{"compound": "NaLi2Bi", "space_group": "Fm-3m, No. 225", "method": "HSE06, intrinsic part, bands filled at 300 K", "spin Hall conductivity (HSE06) [ħ/e S/cm]": 0, "σ_SH (HSE06, spin ∥ spin current) [ħ/e S/cm]": 0}